Computed values

formula & symmetry & system & theory & remark & result \\
\hline
Ag$_{3}$In$_{2}$(PO$_{4}$)$_{3}$ & C2/c & $\mathrm{V_{In}}^{×}$ center, indium-rich environment & r2SCAN meta-GGA & ends as Ag on In's site beside a vacancy of Ag & formation energy 5.15 eV \\
SnNb$_{2}$O$_{6}$ (tin niobate) & C2/c & $\mathrm{Nb_{Sn}}$ center & r²SCAN with HSE06 band edges & further charges may be stable & zero phonon line (hole capture at charge +2) 1.35 eV; relaxation energy (hole capture at charge +2) 0.66 eV; mean phonon energy (hole capture at charge +2) 85 meV; classical barrier to nonradiative capture (hole capture at charge +2) 0.18 eV; emission peak if radiative (hole capture at charge +2) 0.69 eV; emission width at 300 K (hole capture at charge +2) 0.58 eV \\
Na4SrHg3F12 & Im-3 & - & r2SCAN meta-GGA & - & field gradient Vzz (Hg) 55.1 ×10²¹ V/m² \\
NbIr$_{2}$Pt & P4/mmm & - & r2SCAN meta-GGA & - & quadrupole coupling size (Ir) 102 MHz; highest NQR line (Ir) 54.5 MHz; field gradient Vzz (Pt) -0.39 ×10²¹ V/m²; field gradient's asymmetry (Pt) 0.00 \\
IrSb$_{3}$(110) covered by HfRu(110) & - & - & r²SCAN+rVV10 & - & interface dipole 0.06 eV \\
LaNi$_{2}$SnP & P4/nmm & - & r2SCAN meta-GGA & - & shear modulus 33.6 GPa; universal anisotropy index 0.53 \\
CuS$_{2}$O$_{7}$ & P$\bar{1}$ & T/K = 300 & r2SCAN meta-GGA & - & lattice thermal conductivity 1.9 W/(m K); isotopically pure lattice thermal conductivity 2.0 W/(m K); lattice thermal conductivity in 100 nm grains 1.6 W/(m K); lattice thermal diffusivity 1.0 mm²/s; heat capacity weighted anharmonic linewidth percent of frequency 2.3 \\
Ba5Bi3 & P63/mcm & - & r²SCAN+rVV10 & - & volume 44.1 Å³/atom \\